Relaxed structures from a DFT study of the B20 CoSi(001) / 7 atomic planes of N-terminated rock-salt TiN(111) / B20 CoSi(001) junction

They can include metastable forms and reference structures, such as a clean host or a free molecule. Learned potentials proposed many of the starting structures, and made any amorphous part.

One of the parted halves (50 Co and 50 Si atoms), relaxed in r2SCAN with the first 40 atoms held:
100
Lattice="6.1268 0 0 -3.0634 15.5127 0 0 0 44" pbc="T T F"
Co 4.593 0.258 6.5
Co 1.529 3.361 6.5
Co 4.593 6.463 6.5
Co 1.529 9.566 6.5
Co -1.534 12.669 6.5
Si 3.638 2.454 6.55
Si 0.574 5.556 6.55
Si 3.638 8.659 6.55
Si 0.574 11.761 6.55
Si -2.489 14.864 6.55
Co 2.17 0.901 7.418
Si -0.002 1.873 7.373
Co 5.233 4.003 7.418
Si 3.061 4.975 7.373
Co 2.17 7.106 7.418
Si -0.002 8.078 7.373
Co -0.894 10.209 7.418
Si 3.061 11.18 7.373
Co 2.17 13.311 7.418
Si -0.002 14.283 7.373
Co 3.066 3.1 8.7
Co 0.002 6.203 8.7
Co 3.066 9.305 8.7
Co 0.002 12.408 8.7
Co -3.061 15.511 8.7
Si 4.021 0.905 8.75
Si 0.958 4.007 8.75
Si 4.021 7.11 8.75
Si 0.958 10.213 8.75
Si -2.106 13.315 8.75
Si 1.534 1.486 9.572
Co 5.489 2.458 9.617
Si 4.597 4.589 9.572
Co 2.425 5.56 9.617
Si 1.534 7.691 9.572
Co -0.638 8.663 9.617
Si -1.53 10.794 9.572
Co 2.425 11.765 9.617
Si 1.534 13.896 9.572
Co -0.638 14.868 9.617
Co 4.589 0.263 10.906
Co 1.527 3.365 10.906
Co 4.59 6.468 10.906
Co 1.526 9.571 10.906
Co -1.537 12.673 10.907
Si 3.634 2.457 10.956
Si 0.571 5.559 10.956
Si 3.634 8.662 10.956
Si 0.571 11.765 10.956
Si -2.493 14.867 10.956
Co 2.167 0.903 11.811
Si -0.001 1.875 11.772
Co 5.231 4.006 11.811
Si 3.063 4.977 11.772
Co 2.167 7.108 11.811
Si -0.001 8.08 11.772
Co -0.896 10.211 11.811
Si 3.063 11.182 11.772
Co 2.167 13.314 11.811
Si -0.001 14.285 11.772
Co 0.01 0.01 13.103
Co 3.074 3.111 13.103
Co 0.01 6.215 13.102
Co 3.073 9.317 13.103
Co 0.01 12.419 13.103
Si 4.015 0.91 13.166
Si 0.951 4.012 13.166
Si 4.015 7.115 13.166
Si 0.951 10.217 13.166
Si -2.112 13.32 13.166
Si 1.542 1.483 13.982
Co 5.494 2.443 13.99
Si 4.606 4.586 13.982
Co 2.429 5.546 13.99
Si 1.542 7.689 13.982
Co -0.634 8.648 13.991
Si -1.522 10.791 13.982
Co 2.429 11.751 13.99
Si 1.542 13.894 13.982
Co -0.634 14.853 13.99
Co 4.631 0.276 15.276
Co 1.568 3.378 15.276
Co 4.632 6.481 15.277
Co 1.567 9.584 15.276
Co -1.496 12.686 15.276
Si 3.667 2.447 15.502
Si 0.604 5.55 15.502
Si 3.666 8.653 15.502
Si 0.603 11.755 15.501
Si -2.46 14.858 15.502
Co 2.175 0.861 16.082
Si 0.077 1.834 16.124
Co 5.239 3.963 16.081
Si 3.14 4.937 16.124
Co 2.174 7.066 16.081
Si 0.076 8.041 16.125
Co -0.89 10.169 16.081
Si 3.14 11.143 16.123
Co 2.175 13.271 16.081
Si 0.077 14.245 16.124

One of the parted halves (50 Co and 50 Si atoms, net moment 1.3 μB), relaxed in r2SCAN with the first 40 atoms held:
100
Lattice="6.1268 0 0 -3.0634 15.5127 0 0 0 44" pbc="T T F"
Co 4.593 0.258 6.5
Co 1.529 3.361 6.5
Co 4.593 6.463 6.5
Co 1.529 9.566 6.5
Co -1.534 12.669 6.5
Si 3.638 2.454 6.55
Si 0.574 5.556 6.55
Si 3.638 8.659 6.55
Si 0.574 11.761 6.55
Si -2.489 14.864 6.55
Co 2.17 0.901 7.418
Si -0.002 1.873 7.373
Co 5.233 4.003 7.418
Si 3.061 4.975 7.373
Co 2.17 7.106 7.418
Si -0.002 8.078 7.373
Co -0.894 10.209 7.418
Si 3.061 11.18 7.373
Co 2.17 13.311 7.418
Si -0.002 14.283 7.373
Co 3.066 3.1 8.7
Co 0.002 6.203 8.7
Co 3.066 9.305 8.7
Co 0.002 12.408 8.7
Co -3.061 15.511 8.7
Si 4.021 0.905 8.75
Si 0.958 4.007 8.75
Si 4.021 7.11 8.75
Si 0.958 10.213 8.75
Si -2.106 13.315 8.75
Si 1.534 1.486 9.572
Co 5.489 2.458 9.617
Si 4.597 4.589 9.572
Co 2.425 5.56 9.617
Si 1.534 7.691 9.572
Co -0.638 8.663 9.617
Si -1.53 10.794 9.572
Co 2.425 11.765 9.617
Si 1.534 13.896 9.572
Co -0.638 14.868 9.617
Co 4.589 0.251 10.912
Co 1.531 3.355 10.908
Co 4.593 6.459 10.908
Co 1.529 9.56 10.906
Co -1.545 12.658 10.913
Si 3.641 2.45 10.971
Si 0.576 5.552 10.97
Si 3.638 8.653 10.97
Si 0.572 11.753 10.963
Si -2.491 14.861 10.967
Co 2.173 0.896 11.831
Si 0 1.872 11.778
Co 5.236 4.001 11.83
Si 3.065 4.974 11.78
Co 2.172 7.1 11.828
Si 0.002 8.073 11.778
Co -0.89 10.204 11.826
Si 3.062 11.169 11.784
Co 2.171 13.298 11.837
Si -0.003 14.284 11.775
Co 0.008 0.018 13.114
Co 3.072 3.12 13.115
Co 0.007 6.221 13.115
Co 3.074 9.315 13.121
Co 0.009 12.433 13.101
Si 4.012 0.904 13.187
Si 0.949 4.006 13.185
Si 4.011 7.108 13.185
Si 0.949 10.202 13.179
Si -2.117 13.318 13.187
Si 1.538 1.479 14.008
Co 5.488 2.437 14.013
Si 4.602 4.581 14.007
Co 2.424 5.539 14.014
Si 1.539 7.683 14.005
Co -0.635 8.641 14.011
Si -1.53 10.785 14
Co 2.404 11.745 14
Si 1.536 13.888 14.013
Co -0.639 14.843 14.015
Co 4.646 0.254 15.29
Co 1.581 3.36 15.289
Co 4.644 6.461 15.289
Co 1.586 9.57 15.29
Co -1.484 12.664 15.282
Si 3.697 2.456 15.564
Si 0.634 5.557 15.564
Si 3.698 8.658 15.554
Si 0.632 11.77 15.565
Si -2.428 14.866 15.572
Co 2.203 0.865 16.141
Co 5.265 3.965 16.144
Co 2.2 7.072 16.144
Co -0.859 10.174 16.141
Si 0.076 1.848 16.188
Si 3.137 4.953 16.189
Si 0.073 8.055 16.181
Si 3.136 11.161 16.186
Co 2.197 13.278 16.159
Si 0.072 14.267 16.2

One of the parted halves (50 Co, 48 N, 50 Si and 36 Ti atoms), relaxed in r2SCAN with the first 40 atoms held:
184
Lattice="6.1268 0 0 -3.0634 15.5127 0 0 0 44" pbc="T T F"
Si 4.84 0.624 33.204
Co 3.885 2.82 33.154
Si 1.777 3.727 33.204
Co 0.822 5.922 33.154
Si -1.287 6.829 33.204
Co 3.885 9.025 33.154
Si 1.777 9.932 33.204
Co 0.822 12.127 33.154
Si -1.287 13.034 33.204
Co -2.242 15.23 33.154
Si 2.353 1.205 34.026
Si -0.71 4.308 34.026
Si 2.353 7.41 34.026
Si -0.71 10.513 34.026
Si 2.353 13.616 34.026
Co 0.181 2.177 34.071
Co 3.245 5.28 34.071
Co 0.181 8.382 34.071
Co 3.245 11.485 34.071
Co 0.181 14.587 34.071
Si 4.457 2.173 35.404
Co 2.349 3.08 35.354
Si 1.394 5.276 35.404
Co -0.715 6.183 35.354
Si 4.457 8.378 35.404
Co 2.349 9.285 35.354
Si 1.394 11.481 35.404
Co -0.715 12.388 35.354
Si -1.67 14.583 35.404
Co 2.349 15.49 35.354
Si 0.817 1.592 36.226
Si 3.881 4.694 36.226
Si 0.817 7.797 36.226
Si 3.881 10.899 36.226
Si 0.817 14.002 36.226
Co 2.989 0.62 36.271
Co -0.074 3.723 36.271
Co 2.989 6.825 36.271
Co -0.074 9.928 36.271
Co 2.989 13.03 36.271
N 0.783 1.973 18.017
N 3.844 1.97 18.016
N -0.75 4.563 18.005
N 2.314 4.56 17.996
N 0.781 7.153 17.995
N 3.846 7.151 17.995
N -0.752 9.742 18.006
N 2.312 9.745 18.009
N -2.285 12.327 18.029
N 0.781 12.326 18.028
N -0.752 14.9 18.031
N 2.312 14.902 18.038
Ti 2.312 1.136 18.749
Ti 0.785 3.731 18.737
Ti 3.844 3.727 18.731
Ti -0.75 6.317 18.728
Ti 2.312 6.314 18.736
Ti 0.782 8.898 18.734
Ti 3.841 8.896 18.736
Ti 5.38 1.139 18.75
Ti -0.753 11.48 18.753
Ti 2.311 11.481 18.762
Ti -2.283 14.064 18.773
Ti 0.779 14.062 18.768
N 0.784 0.224 20.312
N 3.837 0.224 20.318
N 2.316 2.817 20.295
N 5.372 2.801 20.285
N 0.797 5.395 20.266
N 3.836 5.4 20.274
N -0.751 7.986 20.271
N 2.319 7.98 20.261
N 0.774 10.578 20.29
N 3.852 10.579 20.285
N -0.754 13.164 20.32
N 2.309 13.152 20.313
Ti 0.764 1.958 21.399
Ti 3.863 1.973 21.377
Ti 2.316 4.545 21.377
Ti -0.748 4.574 21.405
Ti 0.782 7.131 21.396
Ti 3.841 7.126 21.393
Ti -0.745 9.719 21.353
Ti 2.31 9.666 21.432
Ti -2.298 12.279 21.413
Ti 0.796 12.299 21.426
Ti -0.768 14.898 21.408
Ti 2.286 14.879 21.451
N 2.316 1.096 22.629
N 5.357 1.115 22.623
N 0.792 3.703 22.61
N 3.844 3.704 22.626
N -0.751 6.253 22.612
N 2.332 6.264 22.647
N 0.796 8.818 22.61
N 3.831 8.828 22.604
N -0.748 11.412 22.635
N 2.306 11.443 22.657
N -2.293 14 22.656
N 0.777 14.012 22.669
Ti -0.727 7.976 23.758
Ti 2.318 2.84 23.857
Ti 5.39 2.884 23.869
Ti 0.757 5.408 23.88
Ti 0.749 10.47 23.859
Ti 3.83 10.538 23.899
Ti -0.74 13.118 23.926
Ti 0.714 0.21 23.951
Ti 3.811 0.211 23.954
Ti 3.896 5.464 23.956
Ti 2.299 7.967 23.971
Ti 2.382 13.113 24.026
N 2.299 9.692 24.824
N 0.809 1.974 24.858
N -0.744 4.565 24.86
N -2.17 12.256 24.949
N -0.822 14.9 24.914
N 2.257 14.892 24.862
N 3.862 2.111 25.017
N 2.276 4.542 25.047
N 0.732 7.138 25.034
N -0.822 9.597 24.962
N 3.998 7.192 25.14
N 0.768 12.162 25.095
Co -0.622 5.852 26.237
Si -1.681 8.611 26.245
Co 2.6 3.13 26.476
Co -0.817 12.431 26.477
Si 0.846 1.653 26.631
Si 1.613 5.163 26.605
Si 1.441 11.52 26.63
Si -1.463 14.642 26.585
Si 4.566 1.95 26.658
Co 2.401 9.422 26.656
Co 2.476 15.352 26.662
Si 0.88 7.715 26.794
Co 3.021 6.812 27.409
Co -0.062 9.837 27.438
Si 3.871 10.957 27.436
Co 0.031 3.671 27.502
Si 4.012 4.693 27.462
Si 0.804 14.039 27.495
Co 2.963 0.634 27.644
Co 2.982 13.051 27.587
Co 0.807 5.983 28.605
Si -1.239 6.872 28.686
Co 3.904 8.987 28.674
Co 0.764 12.119 28.741
Si 4.89 0.614 28.832
Co 3.924 2.811 28.753
Si 1.822 3.656 28.777
Si 1.747 9.902 28.806
Si -1.301 13.05 28.825
Co -2.234 15.229 28.808
Si 2.338 7.416 29.535
Si -0.669 4.313 29.598
Co 3.252 5.279 29.635
Si -0.725 10.491 29.585
Si 2.31 1.217 29.67
Co 0.169 2.179 29.738
Co 0.156 8.371 29.689
Co 3.216 11.457 29.684
Si 2.332 13.613 29.661
Co 0.163 14.587 29.723
Co -0.701 6.182 30.912
Co 2.348 9.267 30.945
Si 4.45 2.181 31.014
Co 2.354 3.104 30.97
Si 1.402 5.295 30.966
Si 4.444 8.366 30.979
Si 1.377 11.468 31.002
Co -0.722 12.373 30.964
Si -1.687 14.578 31.022
Co 2.341 15.495 30.99
Si 0.817 1.608 31.847
Si 3.889 4.71 31.81
Co 2.988 6.828 31.843
Si 0.817 7.793 31.814
Si 3.876 10.892 31.822
Si 0.809 14.004 31.844
Co 2.982 0.631 31.88
Co -0.07 3.754 31.863
Co -0.082 9.925 31.865
Co 2.975 13.021 31.875

One of the parted halves (50 Co, 48 N, 50 Si and 36 Ti atoms, net moment 4.5 μB), relaxed in r2SCAN with the first 40 atoms held:
184
Lattice="6.1268 0 0 -3.0634 15.5127 0 0 0 44" pbc="T T F"
Si 4.84 0.624 33.204
Co 3.885 2.82 33.154
Si 1.777 3.727 33.204
Co 0.822 5.922 33.154
Si -1.287 6.829 33.204
Co 3.885 9.025 33.154
Si 1.777 9.932 33.204
Co 0.822 12.127 33.154
Si -1.287 13.034 33.204
Co -2.242 15.23 33.154
Si 2.353 1.205 34.026
Si -0.71 4.308 34.026
Si 2.353 7.41 34.026
Si -0.71 10.513 34.026
Si 2.353 13.616 34.026
Co 0.181 2.177 34.071
Co 3.245 5.28 34.071
Co 0.181 8.382 34.071
Co 3.245 11.485 34.071
Co 0.181 14.587 34.071
Si 4.457 2.173 35.404
Co 2.349 3.08 35.354
Si 1.394 5.276 35.404
Co -0.715 6.183 35.354
Si 4.457 8.378 35.404
Co 2.349 9.285 35.354
Si 1.394 11.481 35.404
Co -0.715 12.388 35.354
Si -1.67 14.583 35.404
Co 2.349 15.49 35.354
Si 0.817 1.592 36.226
Si 3.881 4.694 36.226
Si 0.817 7.797 36.226
Si 3.881 10.899 36.226
Si 0.817 14.002 36.226
Co 2.989 0.62 36.271
Co -0.074 3.723 36.271
Co 2.989 6.825 36.271
Co -0.074 9.928 36.271
Co 2.989 13.03 36.271
N 2.316 4.554 17.945
N 3.846 7.148 17.942
N 0.782 7.15 17.943
N 0.786 1.968 17.97
N 3.847 1.965 17.969
N -0.748 4.557 17.954
N -0.749 9.739 17.957
N 2.314 9.741 17.96
N -2.282 12.324 17.981
N 0.784 12.324 17.982
N -0.747 14.896 17.986
N 2.315 14.898 17.992
Ti 2.315 1.132 18.704
Ti 5.381 1.136 18.705
Ti 0.786 3.727 18.687
Ti 3.846 3.723 18.682
Ti -0.749 6.312 18.674
Ti 2.313 6.309 18.682
Ti 0.785 8.894 18.685
Ti 3.845 8.892 18.685
Ti -0.749 11.477 18.705
Ti 2.315 11.478 18.714
Ti -2.28 14.061 18.726
Ti 0.783 14.059 18.724
N 2.32 2.811 20.247
N 5.377 2.794 20.239
N 0.799 5.391 20.214
N 3.838 5.397 20.221
N -0.752 7.981 20.218
N 2.319 7.976 20.211
N 0.776 10.574 20.242
N 3.852 10.578 20.237
N 0.791 0.221 20.267
N 3.843 0.22 20.274
N 2.315 13.148 20.268
N -0.752 13.159 20.275
Ti 0.773 1.954 21.35
Ti 3.87 1.968 21.333
Ti 2.313 4.541 21.329
Ti 0.78 7.126 21.344
Ti 3.843 7.126 21.327
Ti -0.734 9.718 21.314
Ti -0.748 4.571 21.357
Ti 2.314 9.664 21.384
Ti -2.28 12.277 21.351
Ti 0.811 12.291 21.387
Ti -0.753 14.895 21.366
Ti 2.304 14.874 21.408
N 2.322 1.091 22.586
N 5.363 1.111 22.583
N 0.795 3.698 22.564
N 3.845 3.698 22.578
N -0.753 6.251 22.557
N 2.329 6.262 22.589
N 0.795 8.82 22.562
N 3.833 8.825 22.554
N -0.744 11.404 22.592
N 2.307 11.436 22.609
N -2.284 13.998 22.609
N 0.783 14.005 22.629
Ti -0.735 7.971 23.704
Ti 2.321 2.839 23.81
Ti 5.396 2.881 23.821
Ti 0.752 5.403 23.831
Ti 0.738 10.46 23.84
Ti 0.719 0.208 23.911
Ti 3.818 0.202 23.915
Ti 3.892 5.454 23.893
Ti 2.298 7.967 23.899
Ti 3.818 10.545 23.851
Ti -0.759 13.115 23.872
Ti 2.365 13.111 23.964
N 0.82 1.972 24.821
N -0.753 4.573 24.804
N 2.302 9.679 24.78
N 2.265 14.884 24.826
N -0.825 9.593 24.935
N -2.179 12.251 24.885
N -0.819 14.889 24.876
N 3.878 2.09 24.968
N 2.269 4.545 24.986
N 0.729 7.127 24.984
N 3.976 7.2 25.063
N 0.792 12.161 25.056
Co -0.607 5.866 26.213
Si 4.424 8.589 26.186
Co 2.581 3.098 26.466
Co -0.809 12.429 26.47
Si -1.464 14.64 26.548
Si 0.834 1.636 26.593
Si 4.563 1.928 26.613
Si 1.611 5.134 26.556
Co 2.398 9.43 26.622
Si 1.47 11.541 26.594
Co 2.48 15.337 26.635
Si 0.894 7.709 26.731
Si 4.005 4.685 27.441
Co 3.026 6.787 27.362
Co -0.065 9.819 27.371
Si 3.858 10.96 27.41
Co 0.034 3.647 27.512
Si 0.802 14.033 27.471
Co 2.965 0.618 27.625
Co 2.988 13.052 27.591
Co 0.82 5.992 28.577
Si -1.234 6.87 28.642
Co 3.922 8.982 28.638
Co 3.943 2.806 28.718
Co 0.796 12.112 28.73
Si 4.893 0.608 28.801
Si 1.833 3.656 28.773
Si 1.761 9.899 28.772
Si -1.282 13.044 28.803
Co -2.229 15.238 28.806
Si 2.356 7.416 29.514
Si -0.672 4.313 29.585
Co 3.248 5.28 29.627
Si -0.72 10.495 29.564
Si 2.321 1.221 29.653
Co 0.164 2.167 29.738
Co 0.154 8.375 29.663
Co 3.214 11.461 29.669
Si 2.336 13.611 29.657
Co 0.162 14.593 29.712
Co -0.683 6.187 30.873
Co 2.352 9.261 30.921
Co -0.716 12.368 30.945
Si 4.448 2.184 31.002
Co 2.358 3.097 30.961
Si 1.413 5.295 30.962
Si 4.446 8.37 30.959
Si 1.383 11.46 30.998
Si -1.679 14.575 31.019
Co 2.35 15.492 30.964
Si 0.827 1.607 31.847
Si 3.896 4.708 31.794
Co 3.004 6.826 31.839
Si 0.827 7.79 31.799
Si 3.883 10.887 31.806
Si 0.814 13.998 31.832
Co 2.999 0.629 31.871
Co -0.066 3.762 31.852
Co -0.078 9.917 31.858
Co 2.98 13.019 31.871
